PW6B95-D3(BJ)//ωB97X-D3(BJ) gives the reactant complex of the gas-phase silylation ScCl3 + SiHCl3 → Sc(SiCl3)Cl2 + HCl (singlet) (remark: not checked against measurements) an enthalpy at 298 K with respect to the infinitely separated reactants of -60.1 kJ/mol.

LAK + Landauer transport predicts that the bcc W(110) / D022 Al3Ti(112) junction (bottom-up layer order, 12:3 surface-cell ratio, up to 1.1% applied strain, close-packed rows parallel) (remark: the same calculation in r2SCAN missed its lab check on sharp joins of pure metals; an idealized interface) has an AR of 2.65 fΩ m², an electron reflection coefficient R (mean), bottom W side incidence of 67.9 %, a mean electron reflection probability for incidence from the upper Al3Ti of 55.1 % and a Landauer conductance per unit area of 0.2319 ×10¹⁵ S/m².

scalar-relativistic CCSD(T) gives an isolated pair of neutral Cr and Os atoms (lowest electronic state found, relative to the separate atoms) (remark: not checked against measurements; lacks spin-orbit coupling, which matters here) an interaction energy ΔE_int at 1 Å of 128.2 eV, an interaction energy ΔE_int at 1.1 Å of 74.97 eV, an interaction energy ΔE_int at 1.2 Å of 42.53 eV, an interaction energy ΔE_int at 1.3 Å of 23.06 eV, an interaction energy ΔE_int at 1.8 Å of -1.162 eV and an interaction energy ΔE_int at 2 Å of -1.764 eV.

r²SCAN predicts that a Ga atom (bonded to 4 O; 3.49 Å from the defect) at interstitial H (charge +1; as a hydroxyl; nearest metals Ga at 2.3 Å, Ga at 2.5 Å, Ga at 2.6 Å, In at 2.7 Å and In at 3.5 Å) in amorphous mixed oxide of indium, gallium and zinc in the atomic proportions 2:2:1 (remark: not checked against measurements; a learned potential made the glass; includes a lasting rearrangement of the glass; without the cell's charged background, about 0.2 eV higher per unit of positive charge; with the core hole its sign may differ) has an initial-state Ga 1s core-level binding energy shift relative to the Ga average in the defect-free film of -0.04 eV and a defect-induced initial-state shift in the Ga 1s binding energy of the same atom of 0.02 eV.

HSE predicts that a Fe atom occupying a Ga lattice site in monoclinic gallia (ground-state structure at each charge state q) (remark: not checked against measurements) has a charge-state -1 relaxation volume, Fermi level pinned to the valence band edge of 5.2 Å^3 and a V_rel (q = -1, EF = CBM) of -2.2 Å^3.

transition-state theory on rev-vdW-DF2//r²SCAN+rVV10 predicts that the reaction MoO2Br* + H2 → MoHO2* + HBr on amorphous SiO2 with 4.1 OH per nm², carrying the product of O-H* + MoO2Br2 → O-MoO2Br* + HBr (1.45 nm² cell, gas at 10 Pa) (remark: not checked against measurements; no saddle was found; one patch of a glass that a learned potential made; the reference surface relaxed to a lower form; the slab has a lower form) has a log10 of the reactive sticking coefficient at 250 °C of -13.2.

r²SCAN predicts that Cu segregant at the N-terminated Rh(111)/TiN(111) coincidence interface (one solute atom per 1.00 nm², with TiN strained -0.4% and -0.4% to fit a 16:13 surface-cell match at 13.9° rotation) (remark: not checked against measurements; an idealized interface, with no sites tried inside the TiN; the host has moments that may be an artifact) has a surface segregation energy E_seg^surf relative to substitution in bulk Rh, solute on the Rh fracture surface (negative if bound) of -0.38 eV.

r²SCAN gives host-network oxygen near the interface of a-InGaZnO4 covered by a-SiO2 (model 2) (2.9 Å into the amorphous SiO2 from interface 1, total charge +1, reaction: O-H → H on another O, sought towards the channel's middle) (remark: one path at one site in one model; may include a change elsewhere in the stack; not checked against measurements) a reaction energy (negative = exothermic) of -2.21 eV.

HISS predicts that a regular Hf-O bond near the interface of amorphous HfO2 on monolayer WS2 (2.2 Å into the amorphous HfO2 from interface 1, total charge 0, reaction: Hf-O + H2 → Hf-H + H-O) (remark: one path at one site in one model; not checked against measurements) has an energy change from the isolated neutral site and gaseous H2 to the initial state of 0.50 eV, an apparent activation energy relative to the separated neutral site and gas-phase H2 of 1.23 eV and a ΔEFS vs. neutral site + H2(g) of 0.91 eV.

optB88-vdW//rev-vdW-DF2 predicts that the decomposition of adsorbed SiH2Cl2 to adsorbed SiH2Cl and adsorbed Cl on silicon-terminated CoSi2(111) with 16.1 preadsorbed silicon atoms per square nanometer (slab cell with a surface area of 1.12 nm²) (remark: the same calculation in rev-vdW-DF2 missed its lab check on clean surfaces' barriers) has an activation barrier relative to the adsorbed reactant of 0.72 eV, a transition-state energy relative to the separately adsorbed products of 1.56 eV and an ETS − E(gas-phase reactant) of 0.30 eV.

PBEsol on rescaled r²SCAN geometries predicts that cleavage through a sheet of Ta on Cu sites in the (111) plane of Cu in Fm-3m (4.52 Ta per nm² or 1 per 4 primitive cells of the plane, neutral cell, cut between atomic planes 2.06 Å apart) (remark: not checked against measurements) has a relaxed W_sep (total for the two surfaces) of 3.36 J/m².

HSE06 on r²SCAN geometries gives a Zn atom (neighbours O at 1.90, 1.94, 1.99 and 2.33 Å; H at 1.81 Å; nearest metal Zn at 2.78 Å; 1.81 Å from the defect) at interstitial H (charge 0; as H on metal; nearest metals Zn at 1.8 Å, Zn at 2.1 Å, In at 2.6 Å, Zn at 2.8 Å and In at 3.1 Å) in amorphous InGaZnO4 (cooled at 3 K/ps) (remark: a learned potential made the glass; the structure isn't a minimum in HSE06; the isotropic part lacks core polarization; this form is never the stable one in HSE06) an a_iso(⁶⁷Zn) of -30.3 MHz, a ⁶⁷Zn hyperfine tensor eigenvalue closest to zero of -10.6 MHz, a ⁶⁷Zn hyperfine principal value (intermediate in magnitude) of -39.2 MHz and a ⁶⁷Zn hyperfine principal value (largest in magnitude) of -41.0 MHz.

r²SCAN+rVV10 gives near-interface oxygen vacancy in a-Al2O3/a-InGaZn4O7 (1.4 Å into the amorphous InGaZn4O7 from interface 2, total charge 0, reaction: the O vacancy + H2 → 2 H on its cations) (remark: one path at one site in one model; not checked against measurements) a barrier height for the reverse reaction of 1.21 eV.

rev-vdW-DF2 on r²SCAN+rVV10 geometries predicts that the reaction Si-CH3 + HCl → Si-Cl + CH4 of one molecule with one Si-CH3 bond in organosilicate glass (SiCOH) with two methyl groups to three Si (modelled as Si27C18O45H54) (at one 1.84 Å bond picked as typical, with the attacked Si bonded to 3 O and 1 C, and the leaving C to 3 H and 1 Si at angles of 111°, 111° and 111° to the bond) (remark: barely checked against measurements; the glass is a bond-switching model; probably about 0.2 eV too low, to judge by coupled cluster on molecules) has an energy of the activated complex relative to the free gas and the bare glass of 1.74 eV and a barrier to reaction from the molecule's energetically most favourable state beside the bond of 1.91 eV.

rev-vdW-DF2 gives the band of the symmetric C-H stretch of CH3 bonded to N (3 modes per cell) at the reacting site after the step Si-H* + Hf(NEtMe)4 → Si-Hf(NEtMe)3* + HNEtMe on H-terminated Si(111) (one H per surface Si atom) (1.2 nm² per periodic cell) (remark: the product may have lower forms) a mean internuclear distance r of the bonds taking part in the stretch of 1.109 Å.

HSE predicts that Cu in an interstitial position in tungstic oxide in P21/c, #14 (remark: a lower state may be missing; this method missed its lab check on levels) has a ZPL position for electron capture by a center of charge +3 of 1.69 eV and an E_rel (e⁻ capture at q = +3) of 1.20 eV.

r²SCAN+rVV10 with HSE06 band edges predicts that a Br atom occupying a Se lattice site in arsenic(III) selenide in C2/m, #12 (4i Wyckoff site, 3 As neighbours, mean distance 2.62 Å) (remark: this method missed its lab check) has a trap level Et − Ev (+/−) of 0.82 eV and a trap depth Ec − Et (+/−) of 0.24 eV.

ωB97M-V//ωB97X-D3(BJ) predicts that the gas-phase dissociation Rh(NH2)(chd)⁺ → Rh(chd) + NH2⁺ (chd: 1,3-cyclohexadiene) (remark: not checked against measurements) has a D(0 K) of 7.47 eV.

ωB97M-V without VV10//ωB97X-D3(BJ) gives gaseous WCp(CO)2(NO) (name: dicarbonyl(cyclopentadienyl)(nitrosyl)tungsten) a total dipole moment of 4.51 D.

scalar-relativistic r²SCAN gives a two-atom system of uncharged S and I in free space (pair energy minus the sum of the isolated-atom energies, lowest state found) (remark: not checked against measurements) an interaction energy ΔE_int at 0.6 Å of 917.5 eV, an interaction energy ΔE_int at 0.7 Å of 552.6 eV, an interaction energy ΔE_int at 0.8 Å of 345.7 eV, an interaction energy ΔE_int at 0.9 Å of 227.1 eV, an interaction energy ΔE_int at 1 Å of 153.7 eV and an interaction energy ΔE_int at 1.1 Å of 105.1 eV.

TASK gives ScRh3 in Pm-3m, #221 (remark: not checked against measurements) a ρλ at constant λ of 7.93 ×10⁻¹⁶ Ω m².

GGA-PBEsol predicts that half-Heusler MgNiSb in F-43m, #216 has a length of lattice vector a of 6.010 Å. When it is measured, a = 6.048 Å (cubic fluorite-like).

r²SCAN+rVV10//rev-vdW-DF2 predicts that H loss from adsorbed C2H5 to give C2H4* and H* on the Al/Ni termination of NiAl(110) after preadsorption of 4.3 CN/nm² (slab cell with a surface area of 0.94 nm²) (remark: the same calculation in rev-vdW-DF2 missed its lab check on clean surfaces' barriers; the search may have missed a lower arrangement of the layer) has an activation barrier relative to the adsorbed reactant of 0.78 eV, a transition-state energy relative to the separately adsorbed products of 0.75 eV and a transition-state destabilization relative to the clean surface, both energies referenced to the gas (positive = less stable) of 0.00 eV.

harmonic transition-state theory on RPBE//rev-vdW-DF2 gives cyclo[CCHCHCHCH]* → CHCHCHCHC* on the Al/Ir-terminated (110) surface of IrAl a log10 of the rate constant of the forward reaction in s⁻¹ at 200 °C of 2.5, a log10 of the rate constant of the forward reaction in s⁻¹ at 300 °C of 4.3, a log10 of the rate constant of the forward reaction in s⁻¹ at 400 °C of 5.6 and a log10 kr (s⁻¹) for the reverse reaction at 300 °C of 8.7.